Ti₂GeO₆(001) surface (C2/c, monoclinic), film thickness 10.1 Å by r2SCAN (remark: doubtful: it includes the strain energy of another functional's geometry) -> surface energy γ 1.20 J/m^2
SnCu₃(101̄0) surface (P6₃/mmc, hexagonal), film thickness 14.3 Å by r2SCAN -> surface energy γ 0.97 J/m^2
InNb₄Te₄Se₄(001) surface (F4̄3m, cubic), film thickness 11.0 Å by PBEsol -> surface energy γ 0.28 J/m^2
Bi₃AgO₄Br₂(110) surface (Amm2, orthorhombic), film thickness 7.8 Å by vdW-DF2 (remark: doubtful: it includes the strain energy of another functional's geometry) -> surface energy γ 0.58 J/m^2
Ag3Al4 (R-3m), (11-20) surface, 4.4 Å film by r2SCAN (remark: doubtful: the cells may differ in a second way, such as a distortion that only some of them made, so their differences needn't come from the stated change) -> surface energy γ 0.97 J/m^2
HfO2 (C2/m), (010) surface, 11.8 Å film by HSE06 -> surface energy γ 1.57 J/m^2
CdGa4Sb4S (R3m), (11-20) surface, 8.6 Å film by MS0 (remark: doubtful: it includes the strain energy of another functional's geometry) -> surface energy γ 0.52 J/m^2
HfPdSi2 (Pmc21), (010) surface, 13.9 Å film by r2SCAN -> surface energy γ 2.56 J/m^2